According to r2SCAN+D3(BJ)-ATM, NaLuO₂ (P6₃/mmc, no. 194) has a calculated bandgap energy of 4.2 eV. At the mBEEF level, TiPt₅P (P4/mmm, no. 123) shows a calculated bandgap energy of 0.0 eV.